CrTiNbN3 in P3m1, +2% biaxial strain in the (11-20) plane, other dimensions held
functional: PBEsol
net magnetic moment μ: 0.39 μ_B/atom

Ca2CrP2O9 in P21/m
functional: r2SCAN
net magnetic moment μ: 0.14 μ_B/atom